Computed values

monoclinic NiWS<sub>4</sub> [P2/c, no. 13] by r2SCAN (remark: without LO-TO splitting) => top optical phonon 427 cm-1
rhombohedral Ta<sub>3</sub>C<sub>2</sub> [R-3m, no. 166] by r2SCAN => energy of formation -0.75 eV/atom
ZnO, +0.8% isotropic strain within the (10-10) plane by DD-r2SCANH => calculated smallest direct gap 2.687 eV; vs expt.: unstrained ZnO (P63mc): band gap = 3.37 eV (300 K)
MgCdZn2S4 [Cm] by r2SCAN => mean electronic relative permittivity 4.986, long-wavelength refractive index (mean over directions) 2.233
monoclinic ZrTiV<sub>2</sub>N<sub>2</sub> [Pm, no. 6] by PET-OMat-S (machine-learned potential) => lowest optical phonon at the zone centre (negative if imaginary) 134.6 cm⁻¹
K2WOCl5 [I4mm] by r2SCAN => density of states within about 0.2 eV of the Fermi level 0.421 states/eV per atom
rhombohedral ordered HgSe<sub>0.25</sub>Te<sub>0.75</sub> [R-3m, no. 166] by PBEsol (remark: doubtful) => density of states within about 0.2 eV of the Fermi level 0.518 states/eV per atom
rhombohedral Nb<sub>2</sub>V<sub>3</sub>Al [R-3m, no. 166], ε<sub>biax</sub> = +2.4% in the (11-20) plane, all other strains zero by r2SCAN-L => calculated band gap 0.00 eV